First-principles data

Q: What does transition-state theory on CCSD(T)//PBE0-D3(BJ) with Lindemann falloff give for the gas-phase reaction AlH2(dmap) → AlH(CH3N(CH3)CH2CH(CH2)O) + H2 (dmap: 1-dimethylamino-2-propoxide) (remark: the same calculation in ωB97M-V missed its lab check on main-group rates)?
A: The log10 k (s⁻¹) at 300 °C in 100 Pa N<sub>2</sub> is -11.7.

Q: What does r2SCAN with HSE06 band edges give for Cd<sub>C</sub> in beta-silicon carbide (dopant-favourable growth limit, (Δμ_Cd, Δμ_C) = (0, -0.59) eV with respect to the elements) (remark: not converged with the cell's size; an unsure finite-size correction; not checked against measurements)?
A: The formation energy in the +4 charge state with the Fermi level at the valence band maximum is 3.98 eV, the formation energy in the +3 charge state with the Fermi level at the valence band maximum is 4.62 eV and the E<sub>form</sub> (E<sub>F</sub> at midgap) is 7.96 eV.

Q: What does rev-vdW-DF2 give for Ir on Pt's site in free-standing monolayer 1T-PtSe2?
A: The thermodynamically stable charge state with the Fermi level at mid-gap is -1 e.

Q: What does r2SCAN+rVV10 give for an adsorbed titanium cluster of 3 atoms on graphene (lowest in energy among the flat-lying isomers)?
A: The minimum Ti-Ti interatomic distance in the cluster is 2.65 Å, the d<sub>min</sub> to surface C is 2.30 Å, the overall charge state of the cluster from Bader charge analysis is 2.22 e, the net spin magnetisation of the cluster by Hirshfeld partitioning is 0.9 μB and the adhesion energy from a single-point free-cluster reference at the supported geometry (positive if bound) is 4.45 eV.

Q: What does rev-vdW-DF2 give for MoOCl4 adsorbed on bare RuAl(110) (coverage 1.00 per nm², intact) (remark: the same calculation in r2SCAN+rVV10 missed its lab check; at best metastable, as a reacted form is lower in r2SCAN+rVV10)?
A: The adsorption energy, defined as E(adsorbate/surface) − E(surface) − E(free adsorbate) is -3.69 eV.

Task: estimate the PBEsol on HSE06 geometries result for Ti<sub>Hf</sub> in HfZrO<sub>4</sub> (HZO) [Pc, monoclinic] (polar orthorhombic phase, Hf and Zr in alternate (001) planes, charge +2, spin 1, about C1 symmetry, nucleus: Ti with 7 O at 1.90 to 2.21 Å, part of the defect, 2.21 Å from the atom with the most spin) (remark: not checked against measurements; a lower, rearranged state exists).
Answer: e²qQ/h of ⁴⁷Ti 29.2 MHz

Q: What does HSE06 on r2SCAN geometries give for an O atom (bonded to 2 In, 1 Ga and 1 Zn; 3.39 Å from the defect) at interstitial H (charge +1; as a hydroxyl; nearest metals Zn at 2.4 Å, In at 2.6 Å, In at 2.9 Å, In at 3.1 Å and Ga at 3.2 Å) in reduced-density amorphous InGaZnO<sub>4</sub> (ρ = 5.24 g cm⁻³) (remark: such values missed their lab check; a learned potential made the glass)?
A: The oxygen-17 quadrupolar coupling C_Q is -3.60 MHz.

Q: What does LC-ωPBE-D3(BJ)/SMD//B3LYP-D4 with no outer waters give for the aqueous conversion of [Ni(C2H7NO)2(H2O)2]²⁺ (octahedral, triplet, ligand bound by 2 alcohol OH and 2 amine N, protonated at coordinated alcohol O ×2) to [Ni(C2H7NO)2(H2O)3]²⁺ (octahedral, triplet, ligand bound by 1 alcohol OH and 2 amine N, protonated at alcohol O and coordinated alcohol O) (balanced by liquid water; ligand, in any protonation state: ethanolamine) (remark: not checked against measurements)?
A: The Gibbs energy change under standard-state conditions at 25 °C is 19.9 kJ mol⁻¹.